DFT results

Q: What does rMS-RPBEl give for Cl at the Se position in chalcopyrite CuBSe₂ (1/16 substitution) (remark: doubtful: it includes the strain energy of another functional's geometry)?
A: The substitution energy is 0.97 eV.

Q: What does r²SCAN give for O substituting for S (site 2 of 2) in SrB2S4 (P2/m) (1 in 16)?
A: The substitution energy is -2.36 eV.

Task: estimate the r²SCAN result for Nb at the Sn position in Sn₂Co (I4/mcm, no. 140) (1/16 substitution).
Answer: substitution energy -0.03 eV

Q: What does HSE06 give for P at the N position (site 1 of 3) in Nb₃ZrCN₃ (P3m1, no. 156) (1/12 substitution)?
A: The substitution energy is 2.90 eV.

Q: What does r²SCAN give for Ga at the Al position (site 2 of 3) in Al₄CuIr₃La₂ (C222, no. 21) (1/12 substitution)?
A: The substitution energy is 0.31 eV.

Task: estimate the r²SCAN result for Sb at the Nb position in MoNbTa₂Se₈ (P6̄m2, no. 187) (1/4 substitution) (remark: doubtful: it includes the strain energy of another functional's geometry).
Answer: substitution energy 3.98 eV

Q: What does r2SCAN+SOC give for Sn at the Si position in Ti₂SiN (P6₃/mmc, no. 194) (1/8 substitution)?
A: The substitution energy is 0.98 eV.

Task: estimate the HSE06 result for In at the Al position (site 3 of 7) in Al₇GaSb₈ (P3m1, no. 156) (1/21 substitution) (remark: doubtful: it includes the strain energy of another functional's geometry).
Answer: substitution energy 0.17 eV

Q: What does r²SCAN give for Sn at the Ir position in IrZrHf₂N (Cmcm, no. 63) (1/6 substitution)?
A: The substitution energy is 1.93 eV.

Task: estimate the PET-OMat-S (machine-learned potential) result for P at the Se position (site 2 of 2) in Cd₃SSe₂ (P31m, no. 157) (1/12 substitution).
Answer: substitution energy 1.61 eV

Task: estimate the SG4 result for Mg at the Bi position (site 1 of 2) in rhombohedral BiBaO₃ (1/6 substitution) (remark: doubtful: it includes the strain energy of another functional's geometry).
Answer: substitution energy -2.38 eV

Task: estimate the r2SCAN+rVV10 result for Cr at the Pt position in fluorite-type In₂Pt (1/8 substitution).
Answer: substitution energy 2.77 eV

Q: What does rVV10 give for Co at the Ni position in O1-NiO₂ (P3̄m1, no. 164) (1/9 substitution)?
A: The substitution energy is -0.48 eV.

Task: estimate the r2SCAN+D3(BJ)-ATM result for As at the S position in WSTe (F4̄3m, no. 216) (1/16 substitution) (remark: doubtful: the cells may differ in a second way, such as a distortion that only some of them made, so their differences needn't come from the stated change).
Answer: substitution energy 1.36 eV

Task: estimate the HSE06 result for Bi at the As position (next to 1 Al and 3 Ga) in Al₃Ga₅As₈ (P4̄m2, no. 115) (1/32 substitution).
Answer: substitution energy 1.39 eV

Task: estimate the GGA-PBEsol result for Cu at the Pt position (next to 4 Ge, 3 Pd and 3 Pt) in NiPt₂PdGe₂ (P3m1, no. 156) (1/12 substitution).
Answer: substitution energy 1.01 eV